Sn2Cu3Ni3 in Pm, uniaxial strain ε = -1% along [100] | DFT-LDA | cell volume per atom 12.6 Å3/atom
WTiC in P3m1 | SevenNet-0 (machine-learned potential) | cell volume per atom 13.0 Å3/atom
In3NPAs in P3m1 | PET-MAD-S 1.6 (machine-learned potential) | cell volume per atom 22.9 Å3/atom
SbB3N4 in P-6m2 | rVV10 | cell volume per atom 11.6 Å3/atom
Ti4SSe6Te in Pm | PBE+D3(BJ) | cell volume per atom 21.4 Å3/atom
Ga6AlAs6Sb in Cm, at 1 GPa | DFT-LDA | cell volume per atom 23.0 Å3/atom
Al3PAsSb in Cm | PET-OMat-S (machine-learned potential) | cell volume per atom 24.7 Å3/atom
AlIn3N4 in R3m | MACE-MPA-0 (machine-learned potential) | cell volume per atom 14.7 Å3/atom
NbMo in Pm-3m | PET-MAD-S 1.6 (machine-learned potential) | cell volume per atom 16.9 Å3/atom
Ge2Sb2SeTe4 in Cm, +1.6% (001) biaxial strain | GGA-PBEsol | cell volume per atom 29.6 Å3/atom
In6PAs4Sb in Pm, +2% (001) biaxial strain | GGA-PBE | cell volume per atom 31.0 Å3/atom
TiVGe4 in F222 | GGA-PBE | cell volume per atom 15.5 Å3/atom